orthorhombic BiZr (Cmcm, no. 63) by DFT (r2SCAN) -> formation energy per atom -0.48 eV/atom